When hydrogen interstitial defect in a-Sn-Zn-O, Sn/Zn = 1/2 (model 2 (154 atoms/cell)) is calculated with DD-PBE0 + transition-state theory with r²SCAN prefactors (remark: a learned potential made the glass; the activation energy is too high, to judge by measurements on In-Ga-Zn oxides), the log10 of the defect's diffusivity in cm²/s (at 100 °C, Fermi level at the conduction band minimum, with trapping at charge -1) is -17.3, the log10 of the defect's diffusivity in cm²/s (at 200 °C, Fermi level at the conduction band minimum, with trapping at charge -1) is -13.6, the log10 of the defect's diffusivity in cm²/s (at 300 °C, Fermi level at the conduction band minimum, with trapping at charge -1) is -11.1 and the log10 of the defect's diffusivity in cm²/s (at 400 °C, Fermi level at the conduction band minimum, with trapping at charge -1) is -9.5.

We ran HSE06 (relaxed in HSE06) + transition-state theory with r²SCAN prefactors on hydrogen interstitial defect in a-In-Hf-O, In/Hf = 5/1 (average over samples) (remark: a learned potential made the glass; the activation energy is too high, to judge by measurements on In-Ga-Zn oxides) and found that its log10 of the defect's diffusivity in cm²/s (at 100 °C, Fermi level at the conduction band minimum, with trapping at charge -1) is -18.0, its log10 of the defect's diffusivity in cm²/s (at 200 °C, Fermi level at the conduction band minimum, with trapping at charge -1) is -14.4, its log10 of the defect's diffusivity in cm²/s (at 300 °C, Fermi level at the conduction band minimum, with trapping at charge -1) is -12.1 and its log10 of the defect's diffusivity in cm²/s (at 400 °C, Fermi level at the conduction band minimum, with trapping at charge -1) is -10.5.